First-principles data

crystal  space group  system  method  remark  substitution energy E<sub>sub</sub> [eV]
ZrNbAlC  P-3m1  Si substituting for Al, 1 in 8  DFT-PBEsol  -  -0.43
tetragonal SrHfO3  I4/mcm  H substituting for O (6-fold site), 1 in 18  r2SCAN+rVV10  -  6.84
Al<sub>3</sub>PSb<sub>2</sub>  #156  P-site Si (Si<sub>P</sub>) (site 2 of 2), on 1 of 8 sublattice sites  PET-OMat-S (machine-learned potential)  -  1.38
CsBC4N4  C2/c  Cd substituting for B, 1 in 4  r2SCAN+D3(BJ)  doubtful: it includes the strain energy of another functional's geometry  5.26
InGa<sub>4</sub>Te<sub>7</sub>  #31  Ga-site Cd (Cd<sub>Ga</sub>) (site 2 of 2), on 1 of 8 sublattice sites  r2SCAN+rVV10  -  0.10
GeSi<sub>3</sub>C<sub>3</sub>Sn  #38  C-site As (As<sub>C</sub>) (4-fold site), on 1 of 12 sublattice sites  SevenNet-0 (machine-learned potential)  -  0.99
ZrS2  P63mc  As substituting for S (site 1 of 2), 1 in 16  PET-OMat-S+D3(BJ) (machine-learned potential)  -  2.78
Ca<sub>2</sub>AlGeAs  #2  As-site Pb (Pb<sub>As</sub>), on 1 of 6 sublattice sites  AM05  doubtful: it includes the strain energy of another functional's geometry  2.42
WCr<sub>4</sub>Al  #216  Cr-site Sb (Sb<sub>Cr</sub>), on 1 of 16 sublattice sites  DFT-HSE06  doubtful: it includes the strain energy of another functional's geometry  0.82
Hf<sub>2</sub>SnS<sub>5</sub>Se  #156  Se-site Te (Te<sub>Se</sub>), on 1 of 4 sublattice sites  vdW-DF2  doubtful: it includes the strain energy of another functional's geometry  1.02
Ca<sub>2</sub>CoCuN<sub>2</sub>  #47  Co-site Ir (Ir<sub>Co</sub>), on 1 of 4 sublattice sites  DFT-r2SCAN  -  0.06
InGa5Sb6  R3  Se substituting for Sb (site 4 of 4), 1 in 24  DFT-HSE06  doubtful: it includes the strain energy of another functional's geometry  0.32
VWCr<sub>2</sub>  #123  W-site Bi (Bi<sub>W</sub>), on 1 of 8 sublattice sites  r2SCAN+rVV10+SOC  -  2.89
Mo<sub>6</sub>PtNi  #123  Mo-site Re (Re<sub>Mo</sub>) (next to 8 Mo and 4 Ni), on 1 of 24 sublattice sites  r2SCAN+SOC  doubtful: it includes the strain energy of another functional's geometry  -0.44
Ba2ZrSnO6  Fm-3m  As substituting for O, 1 in 24  DFT-r2SCAN  -  8.62
BeHgZn2S4  R3m  Cd substituting for Zn (site 2 of 2), 1 in 8  DFT-PBEsol  -  0.57